Computed values

According to SevenNet-0 (machine-learned potential), ordered VMo0.25W0.75 [Fmmm, #69] has an average volume per atom of 14.9 Å³/atom.